Crystal; Symmetry; Functional; Result
O6Pb2SnZr; Cm, no. 8; HSE06@PBE; theoretical band gap 3.68 eV
Fe2H2TiZr; Amm2, no. 38; GGA-PBE; "lattice constant a 4.193 Å; lattice constant b 2.995 Å; lattice constant c 10.03 Å; density 6.662 g/cm³; mean distance to the nearest neighbour 1.875 Å"